Simulation summary

| Formula | Space group | Case | Theory | Result |
|---|---|---|---|---|
| ZrGeO4 (zirconium orthogermanate) | Cmmm | -0.75% isotropic strain within the (001) plane | HSE06 | longest O–neighbour distance in the first coordination sphere 2.099 Å; out-of-plane strain normal to (001) 0.515 % |
| O1 S8 W3 | Cmmm | pressurized to 8 GPa | r²SCAN | longest O–neighbour distance in the first coordination sphere 2.161 Å; volumetric strain -8.082 % |
| monoclinic barium bismuth oxide | C2/m | +2% isotropic strain within the (001) plane | r²SCAN | longest O–neighbour distance in the first coordination sphere 2.323 Å; out-of-plane strain normal to (001) -1.782 % |
| dehydroxylated pyrophyllite (Al2Si4O11) | P-1 | - | r²SCAN+D3(BJ) | longest O–neighbour distance in the first coordination sphere 1.933 Å |
| Ta2O5 (tantalum(V) oxide) | Cmmm | - | r²SCAN | longest O–neighbour distance in the first coordination sphere 2.205 Å |
| β-vanadia | P21/m | - | r²SCAN+D3(BJ) | longest O–neighbour distance in the first coordination sphere 1.869 Å |
| orthorhombic zirconium(IV) molybdate | - | -0.8% isotropic strain within the (001) plane | r²SCAN | longest O–neighbour distance in the first coordination sphere 2.054 Å; out-of-plane strain normal to (001) 0.587 % |
| Nb2O5 | C2/m | -0.8% uniaxial strain along [100] | r²SCAN | longest O–neighbour distance in the first coordination sphere 1.907 Å; average strain perpendicular to the loading direction 0.038 % |
| Cs2 I2 K1 Na1 O1 | Immm | +2.4% isotropic strain within the (001) plane | r²SCAN | longest O–neighbour distance in the first coordination sphere 2.480 Å; out-of-plane strain normal to (001) -0.854 % |
| β-Al2TiO5 | Cmcm | -0.75% biaxial strain in the (100) plane | r²SCAN | longest O–neighbour distance in the first coordination sphere 2.126 Å; out-of-plane strain normal to (100) 0.636 % |
| Cl1 I1 O2 Tl2 | Pmm2 | - | r²SCAN+D3(BJ) | longest O–neighbour distance in the first coordination sphere 2.382 Å |
| Ca3WO6 (tricalcium tungstate) | C2/m | -3% [100] uniaxial strain | r²SCAN | longest O–neighbour distance in the first coordination sphere 1.923 Å; average strain perpendicular to the loading direction 0.680 % |